DFT results

PET-MAD-S 1.6 (machine-learned potential) run on ordered Cs₀.₅K₁.₅Se (space group P4̄m2) finished: c44 = 3.43 GPa, Hill-averaged Poisson ratio = 0.342, aggregate compressional wave velocity VP = 2.890 km s⁻¹, vt (polycrystal) = 1.418 km s⁻¹, Debye temperature (elastic) = 137.5 K
MACE-MPA-0 (machine-learned potential) run on CsSnSbBr6 (space group P312) finished: c44 = 2.62 GPa, Hill-averaged Poisson ratio = 0.357, aggregate compressional wave velocity VP = 1.885 km s⁻¹, vt (polycrystal) = 0.888 km s⁻¹, Debye temperature (elastic) = 82.70 K
MACE-MPA-0 (machine-learned potential) run on CaAuZn2Ge (space group I4mm) finished: c44 = 29.97 GPa, Hill-averaged Poisson ratio = 0.333, aggregate compressional wave velocity VP = 3.697 km s⁻¹, vt (polycrystal) = 1.849 km s⁻¹, Debye temperature (elastic) = 228.0 K
SevenNet-l3i5 (machine-learned potential) run on CdO₆SiY₂ (space group R3̄) finished: c44 = 36.14 GPa, Hill-averaged Poisson ratio = 0.334, aggregate compressional wave velocity VP = 5.839 km s⁻¹, vt (polycrystal) = 2.913 km s⁻¹, Debye temperature (elastic) = 423.1 K
PET-OMat-S (machine-learned potential) run on MoFe8 (space group I4/mmm) finished: c44 = 102.0 GPa, Hill-averaged Poisson ratio = 0.298, aggregate compressional wave velocity VP = 5.764 km s⁻¹, vt (polycrystal) = 3.093 km s⁻¹, Debye temperature (elastic) = 449.8 K
PET-MAD-S 1.6 (machine-learned potential) run on B4P2AsSb (space group P-4m2) finished: c44 = 145.3 GPa, Hill-averaged Poisson ratio = 0.162, Vickers hardness HV from an empirical formula = 18.65 GPa, aggregate compressional wave velocity VP = 8.153 km s⁻¹, vt (polycrystal) = 5.177 km s⁻¹, Debye temperature (elastic) = 710.1 K
PET-OMAD-S (machine-learned potential) run on TaW (space group P4/nmm) finished: c44 = 79.60 GPa, Hill-averaged Poisson ratio = 0.350, aggregate compressional wave velocity VP = 4.242 km s⁻¹, vt (polycrystal) = 2.038 km s⁻¹, Debye temperature (elastic) = 267.3 K
MACE-MPA-0+D3(BJ) (machine-learned potential) run on Cu₂LaLuO₂Te₂ (space group P4mm) finished: c44 = 9.48 GPa, Hill-averaged Poisson ratio = 0.353, aggregate compressional wave velocity VP = 3.399 km s⁻¹, vt (polycrystal) = 1.618 km s⁻¹, Debye temperature (elastic) = 204.5 K
PET-OMat-S (machine-learned potential) run on Ir₆TiW (space group P4/mmm) finished: c44 = 255.6 GPa, Hill-averaged Poisson ratio = 0.235, aggregate compressional wave velocity VP = 5.539 km s⁻¹, vt (polycrystal) = 3.262 km s⁻¹, Debye temperature (elastic) = 440.0 K
MACE-MPA-0 (machine-learned potential) run on CsIn₂O₄Rb (space group I4̄) finished: c44 = 18.07 GPa, ω_max(Γ) of the simulation cell = 631.0 cm-1, Hill-averaged Poisson ratio = 0.345, aggregate compressional wave velocity VP = 3.402 km s⁻¹, vt (polycrystal) = 1.653 km s⁻¹, Debye temperature (elastic) = 199.7 K
MACE-MPA-0 (machine-learned potential) run on AsMg₂Ni₃ (space group R3̄m) finished: c44 = 46.34 GPa, Hill-averaged Poisson ratio = 0.294, aggregate compressional wave velocity VP = 5.519 km s⁻¹, vt (polycrystal) = 2.982 km s⁻¹, Debye temperature (elastic) = 413.2 K
LDA run on BiCl₆MgTl (space group P312) (remark: doubtful: it relaxed to a cell whose proportions differ from the given one's by over 8%) finished: c44 = 9.45 GPa, Hill-averaged Poisson ratio = 0.369, aggregate compressional wave velocity VP = 2.775 km s⁻¹, vt (polycrystal) = 1.263 km s⁻¹, Debye temperature (elastic) = 139.1 K
MACE-MPA-0 (machine-learned potential) run on C₂YZr (space group P4/mmm) finished: c44 = 109.5 GPa, Hill-averaged Poisson ratio = 0.234, aggregate compressional wave velocity VP = 7.282 km s⁻¹, vt (polycrystal) = 4.290 km s⁻¹, Debye temperature (elastic) = 577.2 K
r²SCAN run on AgCuS₄Tl₂ (space group I4̄2m) finished: c44 = 25.70 GPa, Hill-averaged Poisson ratio = 0.366, aggregate compressional wave velocity VP = 3.659 km s⁻¹, vt (polycrystal) = 1.682 km s⁻¹, Debye temperature (elastic) = 195.8 K
r²SCAN run on Ca2ZrPbO6 (space group R3) finished: c44 = 66.33 GPa, Hill-averaged Poisson ratio = 0.300, aggregate compressional wave velocity VP = 6.279 km s⁻¹, vt (polycrystal) = 3.356 km s⁻¹, Debye temperature (elastic) = 466.8 K
GGA-PBEsol run on BaFe₂O₆ (space group P3̄1m) (remark: not the ground state) finished: c44 = 35.62 GPa, ω_max(Γ) of the simulation cell = 658.3 cm-1, maximum local spin moment = 2.163 Bohr magnetons, Hill-averaged Poisson ratio = 0.332, aggregate compressional wave velocity VP = 5.755 km s⁻¹, vt (polycrystal) = 2.887 km s⁻¹
GGA-PBEsol run on CaCuSr₂ (space group P4mm) finished: c44 = 12.63 GPa, Drude ħω_p (rms average over x, y and z) = 3.375 eV, in-plane Drude plasma frequency = 3.159 eV, Drude plasma energy ħω_p along the c axis = 3.770 eV, product of resistivity and electron mean free path, averaged over directions = 20.21 10⁻¹⁶ Ω m², in-plane ρλ product = 21.32 10⁻¹⁶ Ω m²
PET-OMat-S (machine-learned potential) run on PbSSeZn (space group P3m1) finished: c44 = 21.06 GPa, Hill-averaged Poisson ratio = 0.304, aggregate compressional wave velocity VP = 3.427 km s⁻¹, vt (polycrystal) = 1.818 km s⁻¹, Debye temperature (elastic) = 203.6 K
PET-OMat-S (machine-learned potential) run on Ge₃Se₂Sn₂Te₃ (space group R3m) finished: c44 = 17.98 GPa, Hill-averaged Poisson ratio = 0.270, aggregate compressional wave velocity VP = 2.999 km s⁻¹, vt (polycrystal) = 1.683 km s⁻¹, Debye temperature (elastic) = 182.8 K
PET-OMat-S (machine-learned potential) run on Al₆Y₂Zr (space group P6/mmm) finished: c44 = 74.64 GPa, Hill-averaged Poisson ratio = 0.196, aggregate compressional wave velocity VP = 6.412 km s⁻¹, vt (polycrystal) = 3.941 km s⁻¹, Debye temperature (elastic) = 478.1 K
GGA-PBEsol run on IrCo3GeSi3 (space group R3) finished: c44 = 98.67 GPa, Hill-averaged Poisson ratio = 0.315, aggregate compressional wave velocity VP = 6.240 km s⁻¹, vt (polycrystal) = 3.241 km s⁻¹, Debye temperature (elastic) = 476.8 K
PET-OMAD-S (machine-learned potential) run on Rh₃YZr₂ (space group P4/mmm) finished: c44 = 36.93 GPa, Hill-averaged Poisson ratio = 0.383, aggregate compressional wave velocity VP = 4.506 km s⁻¹, vt (polycrystal) = 1.965 km s⁻¹, Debye temperature (elastic) = 252.0 K
PET-MAD-S 1.6 (machine-learned potential) run on AlAs₃In₂ (space group P3̄m1) finished: c44 = 35.25 GPa, Hill-averaged Poisson ratio = 0.299, aggregate compressional wave velocity VP = 4.250 km s⁻¹, vt (polycrystal) = 2.277 km s⁻¹, Debye temperature (elastic) = 272.9 K
optPBE-vdW run on F₃NSr₃ (space group Pm3̄m) finished: c44 = 32.20 GPa, Hill-averaged Poisson ratio = 0.229, aggregate compressional wave velocity VP = 5.346 km s⁻¹, vt (polycrystal) = 3.168 km s⁻¹, Debye temperature (elastic) = 385.1 K
MACE-MPA-0 (machine-learned potential) run on CoHfMoTi (space group P4mm) finished: c44 = 44.58 GPa, Hill-averaged Poisson ratio = 0.344, aggregate compressional wave velocity VP = 4.807 km s⁻¹, vt (polycrystal) = 2.347 km s⁻¹, Debye temperature (elastic) = 312.3 K
GGA-PBEsol run on CaGaZnZr (space group F4̄3m) finished: c44 = 58.09 GPa, Drude ħω_p (rms average over x, y and z) = 3.857 eV, product of resistivity and electron mean free path, averaged over directions = 12.97 10⁻¹⁶ Ω m², Hill-averaged Poisson ratio = 0.274, aggregate compressional wave velocity VP = 4.777 km s⁻¹, vt (polycrystal) = 2.663 km s⁻¹
MACE-MPA-0 (machine-learned potential) run on AuLaPdTi₂ (space group I4mm) finished: c44 = 7.91 GPa, Hill-averaged Poisson ratio = 0.455, aggregate compressional wave velocity VP = 3.587 km s⁻¹, vt (polycrystal) = 1.032 km s⁻¹, Debye temperature (elastic) = 125.5 K
GGA-PBEsol run on In6N5P (space group P31m) finished: c44 = 41.10 GPa, Hill-averaged Poisson ratio = 0.323, Vickers hardness HV from an empirical formula = 7.171 GPa, aggregate compressional wave velocity VP = 5.295 km s⁻¹, vt (polycrystal) = 2.705 km s⁻¹, Debye temperature (elastic) = 352.0 K
PET-MAD-S 1.6 (machine-learned potential) run on AlHKSb (space group R3m) finished: c44 = 11.18 GPa, Hill-averaged Poisson ratio = 0.247, aggregate compressional wave velocity VP = 4.072 km s⁻¹, vt (polycrystal) = 2.360 km s⁻¹, Debye temperature (elastic) = 262.9 K
PET-OMat-S (machine-learned potential) run on CInLa₂Ni (space group P4/mmm) finished: c44 = 32.23 GPa, Hill-averaged Poisson ratio = 0.371, aggregate compressional wave velocity VP = 3.927 km s⁻¹, vt (polycrystal) = 1.780 km s⁻¹, Debye temperature (elastic) = 211.4 K
SevenNet-l3i5 (machine-learned potential) run on AlGaMn (space group P4₂/mmc) finished: c44 = 47.33 GPa, Hill-averaged Poisson ratio = 0.277, aggregate compressional wave velocity VP = 5.727 km s⁻¹, vt (polycrystal) = 3.183 km s⁻¹, Debye temperature (elastic) = 419.4 K
GGA-PBEsol run on GaInSe₆Zn₃ (space group R3m) finished: c44 = 16.04 GPa, Hill-averaged Poisson ratio = 0.337, aggregate compressional wave velocity VP = 3.852 km s⁻¹, vt (polycrystal) = 1.911 km s⁻¹, Debye temperature (elastic) = 222.9 K